nickel trialuminide (NiAl₃) in Pnma, point defect Zn_Ni, 1 out of 8 by HSE06 → ΔE_sub 2.32 eV
SrN₆ (010) in Fddd, 5.7 Å thick by HSE06 → CBM depth below vacuum 1.31 eV
CoGdSi₃ in Fmm2 by PBEsol+SOC → theoretical energy gap 0.00 eV
Au₃Sb₂ in R3̄m, point defect Ga_Sb, 1 out of 14 by HSE06 → D(E) averaged from about 0.4 eV below to about 0.4 eV above E_F 0.377 states/eV per atom
Al₂ZnNi₃ (110) in P4/mmm, 8.1 Å thick by r²SCAN+rVV10 → theoretical energy gap 0.00 eV
arsenic pentasulfide (As₂S₅) in Fdd2, point defect Cl_S (next to 2 As), 1 out of 30 by PBE0 (remark: doubtful) → theoretical widest band gap in the vicinity of the Fermi level 2.588 eV; vs experimental value: undoped As2S5 (amorphous): optical gap 2.2 eV (optical absorption edge)
Fe6PdNi5 in Cmmm, (010) surface, 10.6 Å film by EAM (force field) → E_surf 1.71 J m-2
Sn₂GeSi in P6₃mc, neutral point defect Vac_Ge, vs. pure elements, 32 atoms/cell by HSE06 (remark: doubtful: it includes the strain energy of another functional's geometry) → formation enthalpy 0.70 eV
Ni2CuIn in I-4m2 by PBEsol → D(E) averaged from about 0.4 eV below to about 0.4 eV above E_F 0.772 states/eV per atom
Co₆HfSi₆ (101̄1) in P6/mmm, 11.0 Å thick by r²SCAN+rVV10 → E_surf 2.48 J m-2
La438 (La₄Ni₃O₈) in I4/mmm, point defect Cl_Ni (site 2 of 2), 1 out of 6 by HISS → total magnetization of the cell 3 Bohr magnetons, largest local magnetic moment (spin contribution) 1.611 Bohr magnetons
MoPtNi2 in I-4m2, (100) surface, 7.3 Å film by HSE06 → theoretical energy gap 0.00 eV
Au₄MnHf in P4/mmm by PBEsol → formation enthalpy -0.32 eV per atom
WMnGa₂O₈ (100) in Cmmm, 9.5 Å thick by r²SCAN+rVV10 → magnetic moment per atom 0.25 μB per atom
SrGa6 in P4/mmm, neutral H interstitial, 28-atom cell by WC → D(E) averaged from about 0.4 eV below to about 0.4 eV above E_F 0.314 states/eV per atom
L-Mg₂NF (110), 8.9 Å thick by r²SCAN → CBM depth below vacuum 2.97 eV
Ba6IrPt2 in R-3, Ag substituting for Ir, 1 in 4 by SevenNet-0 (machine-learned potential) → ΔE_sub -0.46 eV
Al₄ScY₃ (110) in P4/mmm, 7.4 Å thick by r²SCAN → D(E) averaged from about 0.2 eV below to about 0.2 eV above E_F 0.897 states/eV per atom
Ba6PtAs2 in C2/m by PET-MAD-S 1.6 (machine-learned potential) → B_0 18 GPa
OsCoV₂ in P4/mmm by r²SCAN (remark: doubtful: the reference from which the result counts may be unsound) → E_mix (ref. VCo and VOs, both Pm3̄m) -46.41 meV per atom
C15 Cr₂Nb, point defect Sn_Nb, 1 out of 8 by HSE06 → D(E) averaged from about 0.4 eV below to about 0.4 eV above E_F 0.551 states/eV per atom
SnIr in P3̄m1, point defect Ge_Sn, 1 out of 18 by r²SCAN → length of lattice vector a 3.963 Å, cell parameter along the c axis 5.642 Å, average distance from the dopant site to its 6 nearest neighbors 2.522 Å, per-atom volume change ΔV/V_0 -1.186 %
Cu2SiSe4 in I-42m by HSE06 → D(E) averaged from about 0.4 eV below to about 0.4 eV above E_F 0.593 states/eV per atom
SbTeSe in C2/m by r²SCAN → shortest interatomic contact 2.559 Å
ScAg2Zn in P4mm, (110) surface, 7.0 Å film by HSE06 → theoretical energy gap 0.00 eV
TaMo8 in I4/mmm by HSE12s → D(E) averaged from about 0.2 eV below to about 0.2 eV above E_F 0.409 states/eV per atom
Cu₂LaSrSb₂ in P3̄m1 by HSE06 → D(E) averaged from about 0.4 eV below to about 0.4 eV above E_F 0.317 states/eV per atom
Zn2WMoN4 in P-6m2, (11-20) surface, 5.8 Å film by r²SCAN → E_surf 2.64 J m-2
Al₃CuNi₄ in P4/mmm by r²SCAN → D(E) averaged from about 0.4 eV below to about 0.4 eV above E_F 0.465 states/eV per atom
Ge₃Sn₃Si₂ in Cm by HSE12 → electron band mass 0.13 m₀
PbCd3SSe3 in Pmm2 by PBEsol → theoretical widest band gap in the vicinity of the Fermi level 0.858 eV, theoretical energy separation between the highest filled and lowest empty states 0.858 eV
NiCo₂Rh in P4mm by PBEsol → longitudinal sound velocity v_l (polycrystalline) 6.279 km s⁻¹, polycrystalline transverse sound velocity 3.451 km s⁻¹, elastic Debye temperature θ_D 509.9 K